{"formula": "monoclinic (P21/c) Hf0.75Zr0.25O2 with Si on 6.25% of the cation sites", "case": "stress-free, one quasi-random Hf23Zr7Si2O64 cell", "xc": "r²SCAN+rVV10", "monoclinic β angle [°]": 99.5, "V/N_cation [Å³]": 34.32}